Simulation summary

bare C54-phase TiSi₂(001), F atom (bonded to H, and to Ti of the surface) of intact adsorbed HF, surface coverage 0.64 nm⁻² | r²SCAN ΔSCF on r²SCAN+rVV10 geometries (remark: its lab check passed, but had no case like this; the thin slab distorts; the surface is metastable, as it has a lower form) | core-level F 1s binding energy (from the Fermi level, calibrated to one measured line): 686.78 eV
solid Mg(C5Me5)2, molecular crystal, space group P21/c, 6 formula units per primitive cell | rev-vdW-DF2 | mean Mg-C bond length: 2.302 Å | shortest intermolecular C-H contact: 2.62 Å | shortest intermolecular H-H contact: 2.14 Å | shortest intermolecular C-C contact: 3.34 Å
HfO₂:Ce (Pca2₁, Ce on 37.5% of cation sites), zero external stress, one Hf₂₀Ce₁₂O₆₄ SQS supercell, one domain, index 1 for the long axis and 3 for the polar axis, pointing along P relative to fluorite | HSE06 hybrid DFT (remark: not checked against measurements; the polar phase is strongly distorted) | piezoelectric constant d31: 1.1 pm/V | piezoelectric constant d32: -0.3 pm/V | piezoelectric constant d15: -2.5 pm/V | piezoelectric constant d24: 7.9 pm/V
dissociative electron ionisation of an isolated SnCl molecule into Sn⁺, neutral Cl and 2 outgoing electrons | r²SCAN-D4//ωB97X-D3(BJ) (remark: not checked against measurements) | thermochemical threshold energy at 0 K: 11.21 eV